{"formula": "CoIr5Cu2Al6", "sg": "Pm", "xc": "DFT-r2SCAN", "remark": "doubtful", "formation energy [eV atom⁻¹]": -0.25}
{"formula": "orthorhombic AgC4N3", "sg": "Ima2", "xc": "rev-vdW-DF2", "formation energy [eV atom⁻¹]": 0.47}
{"formula": "rhombohedral AuLiH2", "sg": "R-3m", "xc": "PET-OMAD-S (machine-learned potential)", "formation energy [eV atom⁻¹]": -0.27}
{"formula": "hexagonal CoNb3Hf3Sb2", "sg": "P-62m", "xc": "DFT-HSE06", "formation energy [eV atom⁻¹]": -0.33}
{"formula": "tetragonal Sn2NiAuBa", "sg": "P4/nmm", "xc": "DFT-HSE06", "remark": "doubtful: it includes the strain energy of another functional's geometry", "formation energy [eV atom⁻¹]": -0.50}
{"formula": "monoclinic Zn3Mg2SSe4", "sg": "Cm", "xc": "r²SCAN+SOC", "remark": "doubtful: it includes the strain energy of another functional's geometry", "formation energy [eV atom⁻¹]": -1.11}
{"formula": "tetragonal Sn2Fe13Ge", "sg": "P4/mmm", "xc": "SCAN+rVV10", "remark": "doubtful: it includes the strain energy of another functional's geometry", "formation energy [eV atom⁻¹]": -0.03}
{"formula": "NiPt3Cu12", "sg": "Im-3m", "xc": "DFT-r2SCAN", "formation energy [eV atom⁻¹]": -0.11}
{"formula": "orthorhombic ZrMo3S6Te2", "sg": "Imm2", "xc": "HSE06+D3(BJ)", "remark": "doubtful: it includes the strain energy of another functional's geometry", "formation energy [eV atom⁻¹]": -0.94}
{"formula": "monoclinic NbTaO5", "sg": "Cm", "xc": "WC", "remark": "doubtful: it includes the strain energy of another functional's geometry", "formation energy [eV atom⁻¹]": -2.68}
{"formula": "orthorhombic Na3H2I", "sg": "Immm", "xc": "WC", "remark": "doubtful: it includes the strain energy of another functional's geometry", "formation energy [eV atom⁻¹]": -0.60}
{"formula": "trigonal Ag3Co5", "sg": "P3m1", "xc": "PET-OMat-S (machine-learned potential)", "formation energy [eV atom⁻¹]": 0.28}